Simulation summary

## Hf2NbZn6 (P6/mmm, No. 191)
r2SCAN results
calculated energy gap: 0.0 eV

## C16H12K2O6 (P2_1/c, No. 14)
r²SCAN+rVV10 results
density-of-states mass of conduction electrons: 5.2 m_e
conduction-band effective DOS at 300 K: 3e+20 cm^-3
splitting between the lowest and second-lowest conduction bands: 0.00 eV
mh*: 14 m_e
hole density-of-states effective mass: 14 m_e
effective density of states at the valence band edge at 300 K: 1.3e+21 cm^-3

## Ba2AlGe3 (Fmmm)
r2SCAN results
Ge 4p electron count per atom (filled states): 3.3
mean energy of the filled germanium 4p states measured from the Fermi level: -2.90 eV

## TiIrPdAl (F-43m)
r2SCAN results
ε2 at 3 eV excluding the intraband (Drude) term: 15
ε2 at 5 eV excluding the intraband (Drude) term: 9.2